Computed values

DFT-r2SCAN predicts that Hf5AgSn3 in P63/mcm has a field gradient Vzz (Ag) of -3.78 ×10²¹ V/m², a field gradient's asymmetry (Ag) of 0.00, a field gradient Vzz (Sn) of 4.86 ×10²¹ V/m² and a field gradient's asymmetry (Sn) of 0.41. r2SCAN+rVV10 gives ordered Mg0.5Cd0.25Zn0.25Se in I-42m, #121 a shear modulus of 18.7 GPa, a Young's modulus of 50.4 GPa, a Poisson ratio of 0.35, a density of 4.39 g/cm³, a hydrostatic bulk modulus of 55.3 GPa and a universal anisotropy index of 1.1. r2SCAN+rVV10 predicts that PbO in P63mc has a distance to the next valence band of 0.68 eV. DFT-HSE06 predicts that Na3CrH6 (sodium chromium hydride) in R-3, #148 has a computed least direct gap of 4.90 eV. DFT-r2SCAN gives LiAg intermetallic in I4_1/amd, #141 a unscreened plasma energy of free electrons of 6.80 eV, a least unscreened plasma energy over polarisations of 6.60 eV, a lowest plasmon of 8.16 eV, a plasmonic quality −ε1/ε2 at 633 nm of 2.2, a sunlight absorbed by an opaque piece of 16 % and a daylight through a 10 nm film of 44 %. r2SCAN+rVV10 shifted to the HSE06 gap predicts that Br6I2PdRb in P1, #1 has a computed onset above band gap of 0.20 eV, an onset of direct absorption at 10 per μm of 1.28 eV, a direct absorption at 589 nm of 19 per μm and an efficiency of an ideal solar cell 0.5 μm thick by direct absorption of 24.9 %. r2SCAN+rVV10 predicts that K2NbBr6 in P21/c has a site moments (Nb) of 0.69 μB. DFT-r2SCAN gives YMg2Rh intermetallic in Cmcm, #63 a colour CIELAB (L*) of 79, a colour CIELAB (a*) of 0.00, a colour CIELAB (b*) of 3 and a colour CIELAB (C*) of 3. DFT-r2SCAN gives La8Ir3PdAu4 intermetallic in R-3m, #166 a states at the Fermi level per eV per atom of its element (La 5d) of 0.60, a states at the Fermi level per eV per atom of its element (La 4f) of 0.072, a states at the Fermi level per eV per atom of its element (Ir 5d) of 0.089, a states at the Fermi level per eV per atom of its element (Pd 4d) of 0.047 and a states at the Fermi level per eV per atom of its element (Au 5d) of 0.031. DFT-r2SCAN gives Hf2ZrP in Cmcm a nearest neighbours (Hf–P) of 2.66 Å and a nearest neighbours (Zr–P) of 2.81 Å. DFT-r2SCAN predicts that Ta3Nb3Sn2 in Pmm2 has a states at the Fermi level per eV per atom of its element (Ta 5d) of 1.27, a states at the Fermi level per eV per atom of its element (Nb 4d) of 1.34, a states at the Fermi level per eV per atom of its element (Sn 5s) of 0.027 and a states at the Fermi level per eV per atom of its element (Sn 5p) of 0.24. DFT-r2SCAN predicts that ordered YCu2Ga1.5Al0.5 in P-4m2, #115 has an electrons per atom (filled shells, Y 4d) of 2.1, a band centre from the Fermi level (filled shells, Y 4d) of -2.27 eV, an electrons per atom (filled shells, Cu 3d) of 9.7, a band centre from the Fermi level (filled shells, Cu 3d) of -3.44 eV, an electrons per atom (filled shells, Ga 4s) of 1.2 and a band centre from the Fermi level (filled shells, Ga 4s) of -6.72 eV.